{"compound": "AgSbP₂S₆ monolayer isostructural with monolayer CuInP₂S₆", "system": "uniform polarization reversal at fixed lattice", "method": "LDA", "remark": "not checked against measurements", "switching energy barrier [meV per 10-atom cell]": 14.93}